First-principles data

r2SCAN gives a Zn atom (bonded to 5 O; 3.20 Å from the defect) at interstitial H (charge -1; as H on metal; nearest metals Zn at 1.7 Å, Ga at 1.9 Å, Ga at 2.8 Å, In at 2.8 Å and Zn at 2.9 Å) in amorphous 1:3:6 indium-gallium-zinc oxide (remark: not checked against measurements; a learned potential made the glass; usually not the lowest form at this charge; without the cell's charged background, about 0.2 eV higher per unit of positive charge; with the core hole its sign may differ) an initial-state Zn 1s binding-energy shift (relative to its element's mean in the defect-free film) of -0.20 eV and an initial-state Zn 1s binding-energy shift (relative to the same atom without the defect) of 0.09 eV.

LAK + Landauer transport gives the (112) symmetric tilt grain boundary about the [1-10] axis in θ-CuAl2, with Ag replacing Al (1.21 at/nm² of solute) (remark: the same calculation in r2SCAN missed its lab check on pure metals' clean boundaries; may include another fault beside the boundary; a lower structure may exist; may not be converged) a specific resistance added to the clean boundary's of 0.024 fΩ m², a specific resistance of 0.637 fΩ m², a mean electron reflection probability of 38.3 % and a Landauer conductance per area of 0.6011 ×10¹⁵ S/m².

PBEsol gives Au/Rh(111) (single adatom, 1.5% biaxial tensile strain) a distance to the nearest Rh atom (at the easiest hop's saddle) of 2.58 Å, a height above the clean surface's outermost atom (at the easiest hop's saddle) of 2.14 Å, a Bader charge (at the easiest hop's saddle) of -0.16 e and a magnitude of its Hirshfeld spin moment (at the easiest hop's saddle) of 0.00 μB.

HSE06 on r²SCAN geometries predicts that P-4m2 Si3Ge with 7.5×10²⁰ Tl atoms/cm³ occupying 6.25% of the Ge positions (ordered alloy, neutral dopants in a periodic supercell, undoped r2SCAN lattice parameters, without SOC) (remark: not checked against measurements) has a shift on doping of the lowest level into which the valence band edge splits of -0.796 eV, a spectral weight of the lowest level into which the valence band edge splits of 12 %, a shift on doping of the second-lowest level into which the valence band edge splits of 0.238 eV and a spectral weight of the second-lowest level into which the valence band edge splits of 86 %.

rev-vdW-DF2//r²SCAN+rVV10 gives the removal of one surface atom as HfBr4(g) on rearranged bare monoclinic HfO2(001) after adsorption of 8.5 HBr/nm² (periodic surface cell, 1.05 nm² in area) (remark: not checked against measurements; a rebuilt layer, which a real surface needn't reach; an upper bound) a removal energy (at the easiest site found, with any ligands taken from the surface) of 2.26 eV.

HSE06 predicts that the V_Zr-V_O complex in HfZrO4 in Pc (at an O site coordinated by 1 Hf and 2 Zr (mean distance 2.11 Å), magnetic moment 1 μB in charge state -1 and 0 μB in charge state -2) (remark: one charge is never the lowest (negative U)) has a transition level above valence band (-1/-2) of 1.37 eV and a transition level below conduction band (-1/-2) of 4.25 eV.

HSE06 gives the Y_Hf-Ti_Hf complex in hafnon (HfSiO4) (charge 0, spin 1/2, about C1 symmetry, nucleus: Si with 4 O at 1.58 to 1.67 Å, 1.67 Å from the atom with the most spin) (remark: the isotropic part lacks core polarization) an isotropic ²⁹Si hyperfine coupling a of 18.6 MHz and an axial ²⁹Si hyperfine coupling b (A∥ = a + 2b) of -0.76 MHz.

r2SCAN predicts that an O atom (bonded to 3 Ga; 3.69 Å from the defect) at an O vacancy holding one H (charge -1; as H on metal; the missing O was bonded to 1 In and 2 Ga; nearest metals Ga at 1.3 Å, Ga at 2.0 Å, In at 2.2 Å, Ga at 3.5 Å and Ga at 3.6 Å) in amorphous In-Ga mixed oxide with a molar In-to-Ga ratio of 1:5 (remark: such values missed their lab check; a learned potential made the glass; metals trap two of the electrons, and in HSE06 such forms are almost never as stable as charge +1) has a quadrupole coupling C_Q of ¹⁷O of 4.70 MHz and a field-gradient asymmetry η of 0.33.